Computed values

- 1T-HfS2 [P-3m1], B on S's site: r²SCAN+rVV10 nearest-neighbour distance d$_{NN}$ of B (neighbour: Hf), charge -2 2.23 Å, displacement of B from the lattice site in charge state -2 0.25 Å, nearest-neighbour distance d$_{NN}$ of B (neighbour: Hf), charge -3 2.20 Å, displacement of B from the lattice site in charge state -3 0.25 Å